crystal, symmetry, system, theory, remark, highest optical phonon frequency at Γ [cm^-1]
rhombohedral Ag₃Mn₃VSe₈, "R3̄m, #166", -, DFT-PBEsol, without LO-TO splitting, 243
hexagonal HfAuB₄, "P6/mmm, #191", -, DFT-PBEsol, without LO-TO splitting, 838
monoclinic Sb₄SSe₅, "C2/m, #12", -, PET-OMAD-S (machine-learned potential), without LO-TO splitting, 206
cubic SnGe₅N₈, "F4̄3m, #216", -, DFT-PBEsol, without LO-TO splitting, 880
MgCoAgIn, P-42m, -, MACE-MPA-0 (machine-learned potential), without LO-TO splitting, 255
tetragonal yttrium pyrogermanate, -, -, r2SCAN+D3(BJ)-ATM, without LO-TO splitting, 891
CsRbH2, P4/mmm, +1.2% biaxial strain in the (110) plane, DFT-PBEsol, without LO-TO splitting, 706
tetragonal FeCo₂Ni₉, "P4/mmm, #123", -, DFT-PBEsol, without LO-TO splitting, 291
trigonal CuNi₇Sn₈, "P3̄m1, #164", -, SevenNet-0 (machine-learned potential), without LO-TO splitting, 223
tetragonal Pb₄Rh₂Au₂CN, "I4/mmm, #139", -, hybrid DFT (HSE06), without LO-TO splitting, 937
cubic Hf₆SnSi, "Pm3̄, #200", -, DFT-PBEsol, without LO-TO splitting, 213
monoclinic C₇H₁₁NO₄, "P2₁, #4", at 2 GPa, rVV10, without LO-TO splitting, 3451
tetragonal LaCoAl₆, "P4/mmm, #123", -, hybrid DFT (HSE06), without LO-TO splitting, 422
trigonal Fe₉Al₂In, "P3̄m1, #164", -, MACE-MPA-0 (machine-learned potential), without LO-TO splitting, 297
cubic tellurium hexafluoride, "Im3̄m, #229", at 6 GPa, rev-vdW-DF2, without LO-TO splitting, 719
monoclinic Fr₃CuAg₂P₂, "C2/m, #12", -, DFT-PBEsol, without LO-TO splitting, 346